DFT results

Task: estimate the r2SCAN result for the (001) surface of Sc2TiN3 (I4/mmm).
Answer: work function 2.0 eV

Task: estimate the HSE06 result for FeMnTaSi (F-43m).
Answer: calculated band gap 1.3 eV

Task: estimate the r2SCAN result for Al₃₅MnON₃₅ (P3m1).
Answer: volume 10 Å³ per atom

Task: estimate the r²SCAN+rVV10 result for Zn₂Cd₂PSe₂I (Pc).
Answer: shear modulus 18 GPa and Young's modulus 47 GPa

Task: estimate the r²SCAN+rVV10 result for the (10-1) surface of As23Te2S24Br23 (P1) (remark: may be polar).
Answer: surface energy 0.3 J/m²

Q: What does r²SCAN+rVV10 give for Cu₂₉Se₄ (P4mm)?
A: The density is 8.37 g/cm³, the energy above competing phases is 31 meV/atom, the cohesive energy is 3.97 eV/atom and the states at Fermi level is 0.34 per eV per atom.

Task: estimate the r²SCAN+rVV10 result for the (1-10) surface of MgNiIn4Al4F30 (P-1) (remark: about 0.7 eV more on a face of like energy).
Answer: semilocal ionisation energy 9.15 eV and semilocal electron affinity 8.48 eV

Q: What does HSEsol give for Ta₅Cs₆SbSi₆S₃₀ (P1)?
A: The formation energy is -1.0 eV per atom.

Q: What does r2SCAN give for BeMn₁₅Ca₇BaP₁₆(111) (Cm) (remark: may be polar)?
A: The surface energy is 0.8 J/m².

Task: estimate the r²SCAN+U result for Cu3Ta4O12 (C2/m).
Answer: bulk modulus 93 GPa

Q: What does r²SCAN+U give for VAl₂O₄ (Imma)?
A: The bulk modulus is 212 GPa.

Q: What does the study of doping limits (r²SCAN, against HSE06's band edges) give for Hg₂SiSe₄ (I-4)?
A: The p-type doping limit above the valence-band top is 0.43 eV, the n-type doping limit below the conduction-band bottom is -0.01 eV and the higher doping limit is 0.43 eV.

Q: What does r2SCAN give for Zr₂₁Y₆C₂₆ (Fm-3m)?
A: The largest atomic moment is 0.02 μB, the magnetisation is 0.02 T and the size of the spin polarisation at Fermi level is 8 %.

Q: What does r²SCAN+rVV10 give for Pd₂RbGe₂ (I4/mmm)?
A: The shear modulus is 10 GPa and the Young's modulus is 27 GPa.

Q: What does r²SCAN+rVV10 give for CuPdBa (Imma)?
A: The net magnetic moment is 0.0 μB per atom.

Task: estimate the r2SCAN result for Ta₂Zn₂LiF₁₅ (R-3c).
Answer: bulk modulus 17 GPa

Q: What does r²SCAN+rVV10 give for the (100) surface of CaSb3S3Br5 (Pm)?
A: The surface energy is 0.2 J/m².

Q: What does r2SCAN give for NbNiO₄ (C2/m)?
A: The density is 4.96 g/cm³, the energy above competing phases is 61 meV/atom, the cohesive energy is 5.82 eV/atom and the states at Fermi level is 0.30 per eV per atom.

Task: estimate the HSE06 result for InSiAsO₆ (P312).
Answer: calculated least direct gap 4.82 eV and calculated band gap with spin-orbit coupling 4.61 eV

Task: estimate the r²SCAN+rVV10 result for Sr₃GeI₂ (C2/m).
Answer: bulk modulus 24 GPa

Task: estimate the r2SCAN result for orthorhombic Ni₂BaP₄.
Answer: shear modulus 55 GPa and Young's modulus 142 GPa

Q: What does r2SCAN give for Zr12SnTa2W2O36 (C2)?
A: The density is 6.31 g/cm³, the energy above competing phases is 35 meV/atom and the cohesive energy is 7.20 eV/atom.

Q: What does r²SCAN+rVV10 give for the (010) surface of Al8As6S3 (Cmc21)?
A: The surface energy is 0.7 J/m².

Task: estimate the r2SCAN result for Cd₇PbCl₁₂F₆ (P312).
Answer: calculated band gap with spin-orbit coupling 2.15 eV